Calculated properties

1. non-crystalline Ga-Zn oxide of metal composition Ga:Zn = 5:1, Ga atom (bonded to 4 O; 3.51 Å from the defect) at an O vacancy (charge +2; the missing O was bonded to 2 Ga and 2 Zn; nearest metals Ga at 2.2 Å, Ga at 2.4 Å, Zn at 2.5 Å, Zn at 2.8 Å and Ga at 3.4 Å): LAK on r2SCAN geometries (remark: such values missed their lab check; a learned potential made the glass) ⁷¹Ga QCC (C_Q) 26.0 MHz